1. Rb3KBa2Cu2 (P3m1), spin-orbit: if heavy: isotropic Eliashberg theory in r2SCAN superconducting temperature by isotropic Eliashberg theory in r2SCAN, with any correction for spin-orbit coupling 0.0 K